PBE0-D3(BJ)//ωB97X-D3(BJ) run on GeF₂Br + F⁺ + 2e⁻ channel in the electron ionization of gas-phase GeF₃Br (remark: not checked against measurements) finished: thermodynamic energy threshold E_thr at 0 K = 22.41 eV
PBE0-D3(BJ)//ωB97X-D3(BJ) run on the gas-phase dissociative ionization e⁻ + SnCl2(SMe2) → SnCl(SMe2) + Cl⁺ + 2 e⁻ (remark: not checked against measurements) finished: thermodynamic energy threshold E_thr at 0 K = 16.98 eV
r2SCAN+rVV10//rev-vdW-DF2 run on scission of surface-bound CCC into surface-bound C2 and a carbon adatom on the Al/Rh termination of RhAl(110) (remark: not checked against measurements) finished: energy of reaction with all species adsorbed separately = -0.09 eV
r2SCAN with a full core hole run on InGaZnO₄ with an amorphous structure, O atom (neighbours Ga at 1.89 Å (which has 5 O), Zn at 1.91 Å (4 O), In at 2.02 Å (5 O)), melt-quench model no. 7, without defects, 1 eV smearing, energy calibration from the experimental ZnO peak position (remark: not checked against measurements; a learned potential made the glass) finished: absolute height of the 1st of 3 peaks in the oxygen K-edge absorption spectrum = 0.75 Mb, X-ray absorption cross-section σ at the 2nd of 3 O K-edge peaks = 0.95 Mb, O K-edge NEXAFS cross section at the 3rd of 3 maxima = 0.83 Mb
PBEsol (partly with r2SCAN force constants) + T-matrix and Boltzmann transport run on α-Al2O3 [R-3c], interstitial N, charge -3, no free-carrier scattering, 1e20 defects/cm³, averaged over directions (remark: the same calculation in r2SCAN missed its lab check on dopants that give free carriers; the defect's scattering is probably a little low) finished: lattice thermal conductivity at 300 K with defect scattering from force-constant changes only (defect mass neglected) = 27.0 W/m·K
r2SCAN meta-GGA run on a-In–Ga–Zn–O with cation ratio In:Ga:Zn = 5:1:6, In atom (bonded to 5 O at 2.04 to 2.27 Å), no defects, quench #1 (remark: such values missed their lab check, which had only other elements; a learned potential made the glass) finished: ¹¹⁵In nuclear quadrupole coupling constant (C_Q) = -113 MHz, electric-field-gradient (EFG) asymmetry η = 0.10
scalar-relativistic PBE0 run on isolated neutral Nb–Os atom pair, lowest electronic state found, classical scattering, repulsive part of the potential, vs. center-of-mass energy (remark: not checked against measurements) finished: diffusion cross section at 100 eV = 4.68 Å², diffusion cross section at 300 eV = 3.23 Å², diffusion cross section at 1000 eV = 1.93 Å², diffusion cross section at 3000 eV = 1.08 Å²
ωB97M-V/SMD//B3LYP-D4 with no outer waters run on aqueous [Ru(C7H6N2)(H2O)5]³⁺, octahedral, doublet, ligand bound by 1 ring N, protonated at ring N; ligand, in any protonation state: benzimidazole finished: IAO partial charge of Ru = 1.39 e, intrinsic atomic orbital charge on the benzimidazole ligand = 0.42 e, IAO charge per coordinated H2O (avg.) = 0.24 e, maximum hydrogen IAO charge = 0.456 e, unpaired spin population on the Ru atom = 0.91
RPBE on r2SCAN geometries run on Ag on Ti's site in amorphous Ti38B25N37, mean over sites (remark: not checked against measurements; a learned potential made the glass) finished: substitutional formation energy referenced to bulk Ag and bulk Ti = 3.86 eV
CCSD(T)//ωB97X-D3(BJ) run on gas-phase abstraction reaction of H atoms with ReF₆ to give ReF₅ and HF (remark: the same calculation in ωB97M-V missed its lab check on activation energies; strong spin-orbit coupling is left out; its basis overbinds saddles with such heavy atoms, so the barrier is probably too low) finished: TS enthalpy relative to isolated reactants (triplet surface, T = 298 K) = 34.8 kJ mol⁻¹
rev-vdW-DF2 run on Ru in place of one Ni atom 4.0 Å below the Ni/Si-terminated NiSi(111) surface, axes b < a < c (remark: this method missed its lab check on pure metals) finished: substitution energy of Ru for Ni relative to solid Ru and ferromagnetic bulk Ni = 0.12 eV
optB88-vdW//rev-vdW-DF2 run on the reaction C2H2* → 2 CH* on Si-terminated C49-TiSi2(021) (axes a < c < b) (remark: not checked against measurements) finished: energy of reaction with all species adsorbed separately = -0.75 eV
PBEsol + non-self-consistent spin-orbit coupling on rescaled r2SCAN geometries run on Mo [Im3̄m], self-supporting film (orientation (111), thickness 0.91 nm), thickness 10 ML, temperature 300 K, current direction [101̄] (remark: not checked against measurements) finished: Sharvin conductance per unit width = 6.57 G₀/nm, Sharvin conductance per unit area = 0.564 ×10¹⁵ S/m², per-area ballistic conductance ratio (G/A)/(G/A)_bulk = 0.461, fraction of bulk conductivity at the same constant scattering time = 0.174
RPBE + defect scattering theory run on Al1 Ru1 [Pm3̄m], Ru antisite on the Al site (Ru(Al)) (remark: not checked against measurements) finished: residual resistivity increase per at.% of defects, dilute limit = 6.23 μΩ cm per at.%
scalar-relativistic r2SCAN run on an isolated pair of neutral Mn atoms, lowest electronic state found, classical scattering by the repulsive part of the potential, Mn striking Mn at rest, by laboratory energy (remark: not checked against measurements) finished: elastic stopping cross section at 200 eV = 281 eV Å², elastic stopping cross section at 600 eV = 535 eV Å², elastic stopping cross section at 2000 eV = 994 eV Å², elastic stopping cross section at 6000 eV = 1560 eV Å²
rev-vdW-DF2 run on copper incorporated substitutionally at one lattice site 1.7 Å into ferromagnetic nickel from its (100) surface (remark: this method missed its lab check on pure metals) finished: substitution energy of Cu for Ni relative to solid Cu and ferromagnetic bulk Ni = 0.21 eV, impurity segregation energy, E(this site) − E(same site type 5.2 Å deep) = 0.07 eV